First-principles data

SrZn2Cl4F2 (space group C2/m) by SevenNet-0+D3(BJ) (machine-learned potential) (remark: doubtful: the cell and its end members may not have kept one structure) → enthalpy of mixing ΔH_mix from the C2/m end members SrZn2F6 and SrZn2Cl6 40.87 meV/atom